{"formula": "GaN(10-10), with one NH2 on each top Ga and one H on each top N, after replacing 6.1 NH2 per nm² by Br", "case": "removal of one surface atom as GaBr3(g), 0.99 nm² cell", "xc": "rev-vdW-DF2//r2SCAN+rVV10", "remark": "not checked against measurements; an upper bound", "removal energy at the easiest site found, with any ligands taken from the surface [eV]": 4.39}